| formula | space group | case | theory | remark | result |
|---|---|---|---|---|---|
| Mn2CoAl3 | P4/mmm | - | DFT (PBEsol) | - | transverse elastic wave velocity in the polycrystal 4.131 km s⁻¹; Debye temperature from elastic constants 591.6 K |
| LiLaS2 (lithium lanthanum sulfide) | R-3m | - | PBEsol+D3 | - | formation energy from the elements -2.02 eV atom⁻¹ |
| H2 Rb2 S1 | C2/c | - | DFT (PBEsol) | - | formation energy from the elements -0.64 eV atom⁻¹ |
| Cd4ZnS4Se | R3m | - | DFT (PBEsol) | doubtful | low-frequency dielectric constant 10.1 |
| Nb1 S2 Te2 W1 | P-6m2 | on the lattice of TiWS2Te2 | DFT-LDA | - | density of electronic states g(E) within roughly 0.2 eV on either side of the Fermi level 0.804 states/eV per atom |
| Na2PtSe2 (sodium platinum selenide) | Cmc21 | +1.2% uniaxial strain along [010] | DFT (PBEsol) | - | min. optical phonon freq. at Γ (imag. as negative) 20.86 cm-1 |
| Ge1 La4 O4 Pb3 | I4mm | - | r2SCAN meta-GGA | - | atomic volume 23.5 Å³/atom |
| Ba2SbAsO6 | Fm-3m | - | r2SCAN+rVV10 | doubtful: the cell and its end members may not have kept one structure | mixing enthalpy with respect to R-3 BaSbO3 and R-3 BaAsO3 7.482 meV per atom |